Simulation summary

Zn$_2$SeTe(0 1 0) surface (No. 8), 6.2 Å thick film
functional: r2SCAN+D4
conduction band minimum below the vacuum level: 3.4 eV

Y2ScN3 (P-3m1)
functional: PET-MAD-S 1.6 (machine-learned potential)
elastic constant C$_{44}$: 130.2 GPa
Poisson's ratio (Hill): 0.181
v$_L$ (polycrystal): 7.769 km/s
v$_t$ (polycrystal): 4.851 km/s
θ$_D$ from elastic constants: 666.7 K

LaRhIn (No. 189)
functional: r2SCAN
heat of formation: -0.8 eV per atom

α-sodium monouranate(1 0 0) surface, 14.2 Å thick film
functional: LDA+SOC
conduction band minimum below the vacuum level: 4.4 eV

TiZrCN (No. 160), $\mathrm{O_{N}}$ center, 1 in every 7 substituted
functional: BLYP
remark: doubtful: it includes the strain energy of another functional's geometry
substitution energy E$_{sub}$: -1.9 eV

Na$_2$AgP (No. 63), $\mathrm{K_{Na}}$ center, 1 in every 16 substituted
functional: DD-r2SCANH
calculated widest gap in the density of states around E$_F$: 1.489 eV
calculated highest occupied to lowest unoccupied eigenvalue gap: 1.489 eV

InSnSb (No. 186)
functional: r2SCAN
heat of formation: 0.0 eV per atom

Mg$_3$HgS$_4$ (No. 65), $\mathrm{N_{S}}$ center (next to 2 Hg and 4 Mg), 1 in every 16 substituted
functional: optPBE-vdW
remark: doubtful: it includes the strain energy of another functional's geometry
substitution energy E$_{sub}$: 3.2 eV

Zr$_2$TiN (No. 71)
functional: HISS
near-Fermi-level density of states (DOS, window half-width ≈ 0.4 eV): 0.390 states/eV per atom

rock-salt scandium arsenide(0 0 1) surface, 10.8 Å thick film
functional: LDA
E$_{vac}$ − E$_F$: 4.6 eV

TiAuAlGa (No. 47)
functional: r2SCAN
near-Fermi-level density of states (DOS, window half-width ≈ 0.4 eV): 0.457 states/eV per atom
alloy formation enthalpy from the P4/mmm parent compounds TiAuAl$_2$ and TiAuGa$_2$: -2.530 meV/atom

Ni$_2$TlSe$_2$ (No. 139), neutral $\mathrm{Se_{Ni}}$ center, 25-site supercell, all Δμ = 0 relative to the elemental phases
functional: PBEsol
E$_{form}$: 1.4 eV

CaZrSi2O7 (C2), B substituting for Si, 1 in 6
functional: HSE06
calculated widest gap in the density of states around E$_F$: 3.800 eV
calculated highest occupied to lowest unoccupied eigenvalue gap: 2.457 eV
net magnetic moment of the simulation cell (spin only): 1 μ_B
largest single-site spin moment (m$_{max}$): 0.676 μ_B

InGa$_3$Se$_3$S, neutral $\mathrm{Ga_{In}}$ center in a sheet, cell size N$_{atoms}$ = 32
functional: HSEsol
calculated widest gap in the density of states around E$_F$: 2.603 eV
calculated highest occupied to lowest unoccupied eigenvalue gap: 2.603 eV

HfZr$_2$Pd$_4$As$_4$ (No. 1), neutral $\mathrm{Pd_{Zr}}$ center (5-fold site), cell size N$_{atoms}$ = 33
functional: r2SCAN
average outward breathing displacement of the defect's nearest neighbours: 0.008 Å
maximum atomic displacement in the host lattice: 0.130 Å

Ga2AlN3 (Pm), neutral N vacancy (site 6 of 6), 24-atom cell, from the pure elements
functional: r2SCAN
E$_{form}$: 3.9 eV

Mn2FePtNi8 (Cm)
functional: WC
near-Fermi-level density of states (DOS, window half-width ≈ 0.4 eV): 0.866 states/eV per atom
spin polarization ratio near the Fermi energy: -15.29 %
largest single-site spin moment (m$_{max}$): 3.408 μ_B

chalcopyrite copper gallium telluride(1 1 0) surface (No. 122), 4.2 Å thick film
functional: LDA
calculated lowest direct band-gap energy E$_{dir}$: 1.359 eV
measured: CuGaTe2 (I-42d): band gap = 1.24 eV (300 K, p-type)

Pb$_2$ZnO$_2$Cl$_2$ (No. 12), two-dimensional (2D) nanosheet, 1 monolayer
functional: LDA
ionization potential: 6.1 eV

Y3PtGa3 (P-1), Zn substituting for Ga (next to 1 Ga and 3 Pt), 1 in 12
functional: PBEsol
substitution energy E$_{sub}$: 0.6 eV

Ti$_2$PdN (No. 194), neutral $\mathrm{v_{Ti}}$ center, cell size N$_{atoms}$ = 32
functional: HSE06
near-Fermi-level density of states (DOS, window half-width ≈ 0.4 eV): 0.542 states/eV per atom

Sr$_2$RuGa$_3$(10$\bar{1}$0) surface (No. 194), 5.0 Å thick film
functional: PBEsol
near-Fermi-level density of states (DOS, window half-width ≈ 0.2 eV): 0.781 states/eV per atom

L12 Ni$_3$Sn (No. 221), $\mathrm{Ag_{Ni}}$ center, 1 in every 24 substituted
functional: rMS-RPBEl
remark: doubtful: it includes the strain energy of another functional's geometry
substitution energy E$_{sub}$: 0.9 eV

MgRuO$_4$(0 0 1) surface (No. 13), 7.6 Å thick film
functional: r2SCAN
remark: doubtful
E$_{vac}$ − E$_F$: 6.0 eV

PdAu$_2$Al$_6$ (No. 71)
functional: LDA (VWN)
calculated bandgap energy: 0.0 eV

tetragonal double perovskite strontium zinc tungstate(1 0 0) surface, 11.1 Å thick film
functional: HSE06
calculated bandgap energy: 4.0 eV

BaFeTeO$_6$ (No. 149)
functional: MACE-MPA-0 (machine-learned potential)
Voigt–Reuss–Hill shear modulus: 33.94 GPa
VRH-averaged elastic modulus E: 86.72 GPa
elastic constant C$_{11}$: 134.9 GPa
elastic constant C$_{12}$: 50.47 GPa
elastic constant C$_{13}$: 28.71 GPa
elastic constant C$_{33}$: 107.7 GPa

MoRuIr6Co4 (P-1)
functional: PBEsol
calculated bandgap energy: 0.0 eV

MoSi3C4 (Pmm2), neutral Si vacancy (site 2 of 2), 32-atom cell, from the pure elements
functional: PBEsol
E$_{form}$: 5.6 eV

MgZr$_3$N (No. 221), $\mathrm{As_{N}}$ center, 1 in every 8 substituted
functional: r2SCAN
substitution energy E$_{sub}$: 4.0 eV

Sc$_2$PdPt$_8$Bi (No. 139), long dopant–dopant distance
functional: r2SCAN
near-Fermi-level density of states (DOS, window half-width ≈ 0.4 eV): 0.492 states/eV per atom
pair association energy (negative favors association): -0.025 eV

WMo$_2$S$_6$ (No. 8), two-dimensional (2D) nanosheet, layer count 2
functional: HSE06+D3(BJ)
calculated bandgap energy: 1.6 eV